Calculated properties

r2SCAN+SOC gives the (10-10) surface of LaRhGa in P-62m (18.4 Å film) a theoretical band gap of 0.00 eV.

DFT-r2SCAN gives Ge3O8Si in P-4 a theoretical band gap of 4.81 eV.

DFT (LDA) gives Ca2CdI6 in C2/m a theoretical band gap of 2.30 eV.

DFT-PBEsol predicts that a (100) film of CaMg2Cu4 (about 13 Å thick (on the ordered crystal's own axes), with Co for the outermost Cu) has a theoretical band gap of 0.00 eV.

DFT-PBEsol gives CuNaPRb in P21/m a theoretical band gap of 0.81 eV.

DFT-HSE06 gives a (11-20)-oriented CaCu2MgP2 surface in P-3m1 (slab thickness = 5.9 Å) a theoretical band gap of 0.64 eV.

DFT-HSE06 predicts that a (10-10)-oriented Au3CuIn2Sn6 surface in P-3m1 (slab thickness = 7.6 Å) has a theoretical band gap of 0.00 eV.

r2SCAN+SOC predicts that Nb5Pt in P-1 has a theoretical band gap of 0.00 eV.

HISS+SOC predicts that a (110)-oriented surface of TaN (tantalum nitride) in I41md (slab thickness = 5.1 Å) has a theoretical band gap of 0.80 eV. Experimentally, bulk TaN (ε, hexagonal, P-62m) has a band gap of 0 eV (a metal, no gap).

HSE12 gives a (001)-oriented La2Sb surface in Pnma (slab thickness = 5.2 Å) a theoretical band gap of 0.00 eV. When bulk La2Sb (I4/mmm) is measured, the band gap is 0 eV (a metal, no gap).

WC predicts that a (11-20)-oriented AgAl4Co2 surface in R3m (slab thickness = 7.0 Å) has a theoretical band gap of 0.00 eV.

DFT-PBEsol gives a (010)-oriented surface of CaO2 (calcium peroxide) in C2/c (slab thickness = 8.9 Å) a theoretical band gap of 2.15 eV.

PBEsol+DMFT gives F6NiPd in R-3 a theoretical band gap of 3.23 eV.

DFT-HSE06 predicts that the (110) surface of Rb2HgO2 in I4/mmm (5.8 Å film) has a theoretical band gap of 3.41 eV.

PBEsol+DMFT gives C4N4NbTa6W in Fmm2 a theoretical band gap of 0.00 eV.

DD-r2SCANH gives Ag3CsP2Rb2 in R-3m a theoretical band gap of 2.37 eV.

DFT-PBEsol predicts that CuMg4Rh in I422 has a theoretical band gap of 0.00 eV.

DFT-HSE06 predicts that a slab cut parallel to the (010) plane of Ru2V3W (approx. thickness: 13 Å, orientation: {110} (parent cubic basis)) has a theoretical band gap of 0.00 eV.

DFT-r2SCAN predicts that a (110)-oriented Ni5Ti3 surface in P4/mmm (slab thickness = 8.7 Å) has a theoretical band gap of 0.00 eV.

DSH predicts that BaS4Sr3 in P63/mmc has a theoretical band gap of 3.50 eV.

DFT-HSE06 gives a (100)-oriented Au2InNi surface in I4/mmm (slab thickness = 8.1 Å) a theoretical band gap of 0.00 eV.

DFT-HSE06 predicts that HfO8Ti2W in Cmmm has a theoretical band gap of 0.00 eV.

HSE06+D3(BJ) predicts that a 2D form of Bi2PoSe2 in R3m (2 layers thick) has a theoretical band gap of 0.47 eV.

SG4 predicts that Al6CoCu4Ni in P2/m has a theoretical band gap of 0.00 eV.